{"compound": "AuAl2", "space_group": "Fm-3m, cubic", "system": "vacancy-assisted rhodium migration, substitutional on the Al site, paired with V_Al", "method": "RPBE on r2SCAN geometries", "remark": "not checked against measurements", "solute-vacancy binding energy (positive if they attract) [eV]": 1.23}
{"compound": "NbN", "space_group": "P-6m2", "system": "Ga migration by the vacancy mechanism, on Nb's site, paired with a vacancy of Nb", "method": "r2SCAN", "remark": "not checked against measurements", "solute-vacancy binding energy (positive if they attract) [eV]": 0.51}